Calculations on the gas-phase protolysis Pt(CH3)CpI2 + HI → PtCpI3 + CH4 with transition-state theory with Eckart tunneling on r2SCAN-D4//ωB97X-D3(BJ) (remark: the same calculation in ωB97M-V missed its lab check on rates) yield a log10 rate constant (cm3 molecule-1 s-1, 100 °C, high-P limit) of -31.4, a log10 rate constant (cm3 molecule-1 s-1, 200 °C, high-P limit) of -27.7, a log10 rate constant (cm3 molecule-1 s-1, 300 °C, high-P limit) of -25.2 and a log10 rate constant (cm3 molecule-1 s-1, 400 °C, high-P limit) of -23.5. With transition-state theory with Eckart tunneling on PW6B95-D3(BJ)//ωB97X-D3(BJ), we obtain for the gas-phase formation of Re(C2H5)F5 and Al(C2H5)2F from ReF6 and Al(C2H5)3 via ligand exchange (remark: not checked against measurements; strong spin-orbit coupling is left out) a log10 rate constant (cm3 molecule-1 s-1, 100 °C, high-P limit) of -15.8, a log10 rate constant (cm3 molecule-1 s-1, 200 °C, high-P limit) of -15.8, a log10 rate constant (cm3 molecule-1 s-1, 300 °C, high-P limit) of -15.8 and a log10 rate constant (cm3 molecule-1 s-1, 400 °C, high-P limit) of -15.7.